## BaAc2BeO5 in I4/mcm
PBEsol, of the electrons alone, at long wavelengths results
real part of the refractive index: 2.150
birefringence δ: 0.068